a-InGaZnO4 obtained at a quenching rate of 270 K ps⁻¹, O atom (bonded to 1 In, 1 Ga and 1 Zn; 3.72 Å from the defect) at interstitial H (charge -1; as a hydroxyl; nearest metals Zn at 2.4 Å, Zn at 2.5 Å, In at 2.7 Å, In at 2.8 Å and Ga at 3.2 Å) by HSE06 on r2SCAN geometries (remark: such values missed their lab check; a learned potential made the glass; metals trap two of the electrons, and in HSE06 such forms are almost never as stable as charge +1) -> ¹⁷O quadrupolar coupling constant C_Q 3.81 MHz
the gas-phase dissociative electron attachment e⁻ + SnMe3(Me-amd) → SnMe3 + Me-amd⁻, Me-amd: N,N'-dimethylacetamidinato by r2SCAN-D4//ωB97X-D3(BJ) (remark: not checked against measurements) -> thermodynamic energy threshold E_thr at 0 K 1.30 eV
Ni(CO)4 on the Ni/Si-terminated NiSi(111) surface at an initial Si adatom coverage of 2.6 nm⁻², 1.16 nm² cell by optB88-vdW//rev-vdW-DF2 (remark: the same calculation in rev-vdW-DF2 missed its lab check on clean surfaces; an adsorbed state may be short-lived; it binds differently on the clean surface) -> shift in adsorption energy vs. the clean surface (positive if weaker) 0.56 eV
In-Ga-Zn oxide (amorphous, 1:4:1 metal atomic ratio), Zn atom (neighbours O at 1.95, 1.97, 2.05 and 2.09 Å; nearest metal Ga at 3.21 Å; 3.27 Å from the defect) at an O vacancy (charge +1; the missing O was bonded to 3 Ga; nearest metals Ga at 1.8 Å, Ga at 2.4 Å, Ga at 2.8 Å, Ga at 2.9 Å and Ga at 3.1 Å) by HSE06 on r2SCAN geometries (remark: not checked against measurements; a learned potential made the glass; the isotropic part lacks core polarization; this form is never the stable one in HSE06) -> A_iso(⁶⁷Zn) 2.6 MHz, principal ⁶⁷Zn HFCC (smallest in magnitude) 1.4 MHz, principal ⁶⁷Zn HFCC (middle in magnitude) 2.5 MHz, ⁶⁷Zn HFC tensor principal value of greatest magnitude 3.9 MHz
O vacancy in amorphous HfO2 stack with Pt(111) electrodes, 5.6 Å from the electrode's outer plane at interface 1, in the amorphous HfO2, at a site bonded to 3 Hf, 9.9×10¹³ per cm² by HSE06 (remark: one site in one model; only metastable here; includes a wider rearrangement of the stack; a lone defect's would differ; run without spin; not checked against measurements) -> E_f at the electrode's EF (O2 molecule reference) 2.87 eV, oxygen scavenging energy of this site, with the O ending as an interstitial in the electrode interior (negative = favorable) 3.82 eV
TiSi2 [Fddd], N trapped at a vacancy of Si by RPBE on rescaled r2SCAN geometries (remark: not checked against measurements) -> common logarithm of the vacancy content per matrix atom that puts half of the N in N–vacancy complexes at 100 °C -16.0, common logarithm of the vacancy content per matrix atom that puts half of the N in N–vacancy complexes at 400 °C -9.2, common logarithm of the vacancy content per matrix atom that puts half of the N in N–vacancy complexes at 800 °C -6.0
Mo(110) (clean surface), reaction Mo(PhEt)2 → C16H19Mo* + H* (by C-H scission; Mo(PhEt)2 = bis(ethylbenzene)molybdenum) at a full inhibitor layer of (dimethylamino)trimethylsilane (bound by SiMe3(NMe2) → SiC5H14N* + ½ H2; 2.0 per nm²), less one molecule per cell,, 1.54 nm² cell by r2SCAN+rVV10 (remark: not checked against measurements) -> activation energy from the adsorbed state 0.13 eV
gas-phase reaction Ta(NEt)(OtBu)3 → Ta(NEt)(OtBu)2 + OtBu by a collision-limit estimate on ωB97M(2)//PBE0-D3(BJ) (remark: not checked against measurements) -> upper-limit estimate of log10(k∞ / s⁻¹) at T = 200 °C -33.3, upper-limit estimate of log10(k∞ / s⁻¹) at T = 300 °C -23.7, upper-limit estimate of log10(k∞ / s⁻¹) at T = 400 °C -17.0
hydroxylated rutile SnO2(110), with 4.7 terminal OH and 4.7 bridging OH per nm², after replacing 9.3 OH per nm² by Cl, 1.29 nm² cell by r2SCAN+rVV10 (remark: sensitive to the slab's thickness) -> E_VBM − E_vac for the upper half of the slab -6.74 eV, vacuum-referenced CBM projected on the upper half of the slab -6.39 eV
PtCl3 + Cl channel of gas-phase PtCl4 dissociation by CCSD(T)//ωB97X-D3(BJ) (remark: not checked against measurements) -> 0 K bond dissociation energy 1.70 eV
intermetallic LuCuSn [P63mc], r2SCAN structure by PBEsol + Boltzmann transport with a constant relaxation time (remark: the same calculation in r2SCAN missed its lab check on Hall coefficients for a constant mean free path; the mean Hall coefficient's sign depends on the scattering that is assumed; so anisotropic that a polycrystal's value can lie far from the mean) -> initial slope dρ_H/dB of the ordinary Hall resistivity for B ∥ a at 295 K (negative if electron-like) 8.85 ×10⁻¹⁰ m³/C, low-field ordinary Hall coeff. (295 K, B ∥ c, n-type negative) 18.3 ×10⁻¹⁰ m³/C, orientation-averaged normal Hall coefficient at 295 K (low field, negative for n-type conduction) 12.0 ×10⁻¹⁰ m³/C
S at the Σ11 (113)[1-10] symmetric tilt grain boundary in fcc Cu, one solute atom per 0.85 nm² by RPBE (remark: only its sign in r2SCAN was checked against measurements) -> Rice-Wang ΔW_sep per solute, most favorable free-surface site on either side of the fracture (< 0 embrittling) -1.95 eV
intermetallic Ca5Cu2Cd [I4/mcm], r2SCAN structure by HSE06 + Boltzmann transport with a constant relaxation time (remark: the same calculation in r2SCAN missed its lab check on Hall coefficients for a constant mean free path; a component's sign depends on the scattering that is assumed) -> initial slope dρ_H/dB of the ordinary Hall resistivity for B ∥ a at 295 K (negative if electron-like) -5.54 ×10⁻¹⁰ m³/C, low-field ordinary Hall coeff. (295 K, B ∥ c, n-type negative) -2.87 ×10⁻¹⁰ m³/C, orientation-averaged normal Hall coefficient at 295 K (low field, negative for n-type conduction) -4.65 ×10⁻¹⁰ m³/C
freestanding ZrO2 membrane with (110) faces and 6 cation layers, derived from the tetragonal P42/nmc polymorph, indexed on a 3.6 × 3.6 × 5.2 Å cell, bare by HSE06 on r2SCAN+rVV10 geometries (remark: not checked against measurements) -> total energy of the corresponding bulk phase relative to the bulk m-phase (P21/c) 95.3 meV per cation
aqueous cleavage of the Ga-O bond of Ga(OH)2(H2O)-OSi(OH)3 (a cluster model of a silicate of Ga) by water, 3 further explicit waters, in pure water, hydrolysis by ωB97M-V/SMD//B3LYP-D4 (remark: this method missed its lab check; includes the metal's uptake of water; the metal may hold too few waters; forms with a further bridge, which can be much lower, were left out) -> ΔE_elec of the reactant complex vs. separated reactants -80.0 kJ/mol, electronic energy of the post-reactive complex measured from the reactants at infinite separation -57.8 kJ/mol
AlH2(EtCp) adsorbed on Al/Ni-terminated NiAl(110) by r2SCAN+rVV10//rev-vdW-DF2 (remark: the same calculation in rev-vdW-DF2 missed its lab check on binding energies; some starts fell apart, so it may be short-lived) -> adsorption free energy in the harmonic approximation at 200 °C and 10 Pa -1.39 eV, adsorption free energy in the harmonic approximation at 300 °C and 10 Pa -1.12 eV, adsorption free energy in the harmonic approximation at 400 °C and 10 Pa -0.85 eV
pseudomorphic monolayer of Mo on W(110) by r2SCAN+rVV10 (remark: the added element's arrangement is assumed) -> Mo d-band center relative to EF, topmost layer -0.21 eV
freestanding (100)-oriented HfO2 thin film 12 cation layers thick, cut from the ferroelectric orthorhombic Pca2_1 phase, polar axis c, bare by r2SCAN+rVV10 (remark: not checked against measurements; the k-mesh can miss a band edge) -> ionisation energy (mean of both faces) 7.67 eV, electron affinity χ (two-surface average) 3.38 eV, theoretical Eg (counting any surface states) 4.29 eV
cubic TaC, B(C) by PBEsol (remark: not checked against measurements) -> change in defect formation energy at -1.5% volumetric strain under hydrostatic deformation 56 meV, change in defect formation energy at +1.5% volumetric strain under hydrostatic deformation -56 meV, formation energy relative to the unstrained crystal at -2% biaxial strain in the (001) plane 119 meV, formation energy relative to the unstrained crystal at +2% biaxial strain in the (001) plane -125 meV, change in defect formation energy at -1% strain under uniaxial stress along [100] 26 meV, change in defect formation energy at +1% strain under uniaxial stress along [100] -28 meV
zinc-blende AlAs, B(i), charge +1, no free-carrier scattering, 1e20 defects/cm³ by HSE06 (partly with r2SCAN force constants) + T-matrix and Boltzmann transport (remark: the same calculation in r2SCAN missed its lab check on dopants that give free carriers; the defect's scattering is probably a little low; from a small supercell, whose images affect the defect strongly) -> lattice thermal conductivity reduction at 300 K 68 %, increase in thermal resistivity at 300 K 21 m K/kW
dissociative electron ionisation of isolated Y(NH2) (products: Y, NH2⁺, 2 e⁻) by ωB97M-V//ωB97X-D3(BJ) (remark: not checked against measurements; an atom's spin-orbit lowering may be too small) -> thermodynamic energy threshold E_thr at 0 K 15.35 eV
Si–Si bond hydrolysis by liquid water at the (100)-like SiF2-Si edge site of the H-terminated Si10 cage cluster, 3 further explicit waters, in pure water, associative path by ωB97M-V/C-PCM//B3LYP-D4 (remark: this method missed its lab check; the change with temperature is unreliable) -> base-10 logarithm of the per-bond Eyring rate (s⁻¹) in neat water at 80 °C 1.1, base-10 logarithm of the per-bond Eyring rate (s⁻¹) in neat water at 160 °C 1.7
antipolar orthorhombic (Pbca) HfO2 with Ca on 3.12% of the cation sites and compensating vacancies on 1.56% of the O sites, clamped to the polar phase's (001) plane at 0% biaxial strain, in its own lowest orientation, one quasi-random Hf31CaO63 cell by r2SCAN+rVV10 (remark: not checked against measurements) -> film energy relative to the polar orthorhombic phase (Pca2_1) film -16.4 meV per formula unit
diamond cubic Si, Ni(Si), charge -1, spin 1/2, about Cs symmetry, nucleus: Si with 4 Si at 2.35 to 2.36 Å, 3.85 Å from the atom with the most spin, mean of 2 alike by DD-PBE0 on HSE06 geometries (remark: not the lowest state that a search found; the ground state is unsure; the isotropic part lacks core polarization) -> ²⁹Si isotropic hyperfine coupling constant -26.0 MHz, b(²⁹Si) (A∥ = a + 2b) -3.83 MHz